Computed values

PBEsol0+SOC predicts that monoclinic ordered Cd0.4Hg0.6S0.2Te0.8 (No. 8) has a computed direct band gap of 0.720 eV. r2SCAN predicts that cubic intermetallic LaScGa2 (No. 225) has a heat of formation of -0.59 eV/atom. OFR2 predicts that Ti2TaIn (P4/mmm) has a computed band-gap energy of 0.00 eV. HSE06 gives orthorhombic lithium oxide (Li2O) (No. 62) (+1.6% strain applied along the [100] axis) an a of 5.126 Å, a cell parameter along the b axis of 3.079 Å, a c of 5.782 Å, a ρ_calc of 2.175 g/cc, an average nearest-neighbor distance ⟨d_NN⟩ of 1.936 Å and a shortest O nearest-neighbour distance of 1.932 Å. Experimentally, unstrained Li2O (Fm-3m) has a density of 2013 kg/m³ (298 K). HISS gives monoclinic magnesium niobium oxide (Mg3Nb2O8) (No. 12) a computed direct band gap of 7.097 eV, an arithmetic mean of the Voigt and Reuss shear moduli of 59.99 GPa, a VRH Young's modulus of 154.4 GPa, a Poisson's ratio (Hill) of 0.287, an isotropic aggregate V_P of 6.884 km/s and an aggregate shear-wave velocity V_S of 3.761 km/s. r2SCAN predicts that TiFeIrGa (F-43m) has an atomic volume of 13.2 Å^3/atom. PBEsol predicts that monoclinic Cd1 Pb4 Se3 Te2 (No. 8) has a computed band-gap energy of 0.28 eV. r²SCAN-L predicts that rhombohedral intermetallic AlZn3 (No. 166) (-3% equibiaxial strain in (0001)) has a mean density of states in a window of roughly ±0.2 eV centred on E_F of 0.294 states/eV per atom and a ⟨v_F⟩ of 13.62 10⁵ m/s. GFN1-xTB (tight binding) predicts that orthorhombic ordered Ga0.75Al0.25P0.75As0.25 (No. 38) has an atomic volume of 22.4 Å^3/atom. HSE06 predicts that orthorhombic intermetallic Ta3W5 (No. 65) has a heat of formation of -0.09 eV/atom. r²SCAN+D3(BJ) predicts that Re2MoS3Se2Te (Cm) (remark: doubtful: the gap is so narrow that the bands may be inverted) has a hole effective mass (harmonic mean over directions) of 1.401 m0. r2SCAN predicts that cubic intermetallic LaNi4Cu (No. 216) has a lowest optical-branch frequency at the BZ center (negative for an imaginary mode) of 84.19 1/cm.